First-principles data

Ag2ZnSnS4 (I-42m), +0.5% biaxial strain in the (110) plane / DFT-LDA / E_strain: 0.311 meV atom⁻¹ / mean in-plane stress (negative in compression): 0.554 GPa